Computed values

Ba3BiO (space group Pm-3m) / revTPSS / average DOS within approximately ±0.2 eV of the Fermi level: 0.535 states/eV per atom
2H-TaS2 / r²SCAN / average DOS within approximately ±0.2 eV of the Fermi level: 0.766 states/eV per atom
La2Rh2Sb (space group Immm) / LDA / average DOS within approximately ±0.2 eV of the Fermi level: 0.534 states/eV per atom
MnPtNi2 (space group P4/mmm) / LDA / average DOS within approximately ±0.2 eV of the Fermi level: 1.264 states/eV per atom / Fermi-surface average of vF: 2.377 10⁵ m/s / spin polarization P close to the Fermi level: 29.98 % / largest on-site spin moment: 2.969 μB
Pt5TiP (space group P4/mmm, tetragonal), under +2.25% shear between [110] and [001] / r²SCAN / average DOS within approximately ±0.2 eV of the Fermi level: 0.567 states/eV per atom / energy difference ΔE with respect to the unstrained lattice: 1.389 meV atom⁻¹ / stress in shear: 1.302 GPa
hcp Ru (space group P63/mmc) / GGA-PBEsol / average DOS within approximately ±0.2 eV of the Fermi level: 0.765 states/eV per atom / Fermi-surface average of vF: 6.988 10⁵ m/s / Hill shear modulus: 214.6 GPa / polycrystalline Young's modulus (Hill): 534.8 GPa / C11: 628.6 GPa / C12: 209.9 GPa; vs experiment: shear modulus 171 GPa (hcp, 298 K, approximate), Young's modulus 432 GPa (hcp), C11 569.9 GPa (hcp, single crystal, 173 K), C12 187.8 GPa (hcp, single crystal, 298 K, adiabatic)
Hf2Si (space group I4/mcm, tetragonal), uniaxially strained by +2% along [110] / TM / average DOS within approximately ±0.2 eV of the Fermi level: 0.375 states/eV per atom / energy difference ΔE with respect to the unstrained lattice: 5.465 meV atom⁻¹ / axial stress under uniaxial loading (tensile positive): 4.834 GPa
Cu2HfP2 (space group P-3m1), at 2 GPa / optB88-vdW / average DOS within approximately ±0.2 eV of the Fermi level: 0.123 states/eV per atom
ordered Sr0.5Ca0.5Ir2Ge2 (space group Cmmm, orthorhombic), +0.5% biaxial strain parallel to (001) / r²SCAN / average DOS within approximately ±0.2 eV of the Fermi level: 0.251 states/eV per atom / energy difference ΔE with respect to the unstrained lattice: 0.718 meV atom⁻¹ / average in-plane normal stress (+ tensile, − compressive): 1.235 GPa
CsIn2 (space group Imma) / optPBE-vdW / average DOS within approximately ±0.2 eV of the Fermi level: 0.840 states/eV per atom
InAg2Ca (space group Fm-3m, cubic) / TPSS / average DOS within approximately ±0.2 eV of the Fermi level: 0.432 states/eV per atom / Fermi-surface average of vF: 8.118 10⁵ m/s
SnAl3Ta2 (space group Fmmm, orthorhombic) / rVV10 / average DOS within approximately ±0.2 eV of the Fermi level: 0.351 states/eV per atom
La2AsSe (space group P4/mmm, tetragonal) / optPBE-vdW / average DOS within approximately ±0.2 eV of the Fermi level: 0.441 states/eV per atom / Fermi-surface average of vF: 5.914 10⁵ m/s / isotropically averaged Drude plasma energy: 3.829 eV / in-plane Drude plasma frequency: 3.809 eV / intraband plasma energy for polarisation parallel to the c axis: 3.869 eV / bulk resistivity × MFP, directional mean: 21.14 10⁻¹⁶ Ω m²
TaNb3AsBi3 (space group Pmm2, orthorhombic), uniaxially strained by +2.4% along [010] / WC / average DOS within approximately ±0.2 eV of the Fermi level: 0.308 states/eV per atom
NbHf2TiC4 (space group Pmm2, orthorhombic), lattice fixed to that of TiTa2NbC4 / r2SCAN+SOC / average DOS within approximately ±0.2 eV of the Fermi level: 0.208 states/eV per atom
IrErSi3 (space group I4mm, tetragonal) / PBEsol+U / average DOS within approximately ±0.2 eV of the Fermi level: 1.041 states/eV per atom / spin polarization P close to the Fermi level: -73.32 % / largest on-site spin moment: 2.356 μB
SnSeTe (space group P63mc, hexagonal) / r2SCAN+rVV10 / average DOS within approximately ±0.2 eV of the Fermi level: 0.230 states/eV per atom
NiSi (space group Pmmn, orthorhombic) / LDA / average DOS within approximately ±0.2 eV of the Fermi level: 0.223 states/eV per atom / Fermi-surface average of vF: 4.688 10⁵ m/s
antiperovskite InLa3O, 1.5 GPa / r2SCAN+SOC / average DOS within approximately ±0.2 eV of the Fermi level: 0.575 states/eV per atom
Rh3Nb (space group Pm-3m, cubic), (111)-plane biaxial strain: -3%, cell clamped out of plane / r²SCAN / average DOS within approximately ±0.2 eV of the Fermi level: 0.483 states/eV per atom / Fermi-surface average of vF: 5.913 10⁵ m/s / average in-plane normal stress (+ tensile, − compressive): -24.46 GPa
Al3Rh2Mo (space group P4/mmm, tetragonal) / SCAN / average DOS within approximately ±0.2 eV of the Fermi level: 0.639 states/eV per atom
V4Ta2CN2 (space group C2, monoclinic), lattice fixed to that of Ta2Nb4CN2 / BEEF-vdW / average DOS within approximately ±0.2 eV of the Fermi level: 0.616 states/eV per atom
TiMo4 (space group R-3m) / WC / average DOS within approximately ±0.2 eV of the Fermi level: 0.541 states/eV per atom
CuZr2Hf (space group P4/mmm, tetragonal), +0.8% biaxial strain parallel to (001) / optB88-vdW / average DOS within approximately ±0.2 eV of the Fermi level: 0.864 states/eV per atom / Fermi-surface average of vF: 2.942 10⁵ m/s / energy difference ΔE with respect to the unstrained lattice: 1.258 meV atom⁻¹ / average in-plane normal stress (+ tensile, − compressive): 1.028 GPa